Crystal	Space group	Theory	Result
monoclinic Ni13Al4Sb2Si2O28	C2/m	r2SCAN+U shifted to the HSE06 gap	direct absorption edge (α = 1 μm⁻¹) 4.26 eV; computed onset energy in excess of the band gap E_g 0.57 eV; direct absorption edge (α = 10 μm⁻¹) 4.95 eV; 589 nm absorption coefficient due to k-conserving transitions 0.00 per μm; ideal solar cell efficiency for a 0.5 μm thick absorber with direct absorption only 0.0 %
triclinic C19H14NOPS	P-1	HSE	computed E_gap 4.06 eV